- MoF5(ads) on CO-precovered Mo(110) with a CO areal density of 10.7 × 10^14 cm⁻², in-plane cell area 1.12 nm²: rev-vdW-DF2 shortest bond from adsorbate F to surface Mo 2.14 Å, longest Mo-F bond length within the adsorbate 2.07 Å
- centrosymmetric orthorhombic (Pbcn) HfO2 with Sc dopants on 6.25% of the metal sites and dopant-compensating vacancies on 1.56% of the O sites, epitaxial constraint: polar phase (001), biaxial strain 0%, orientation of lowest energy for this phase, 1 SQS, Hf30Sc2O63: r2SCAN+rVV10 effective coordination number of Sc 5.4, mean bond length of Sc 2.090 Å, effective coordination number of Hf 5.8, mean bond length of Hf 2.087 Å, effective coordination number of O 2.9, mean bond length of O 2.089 Å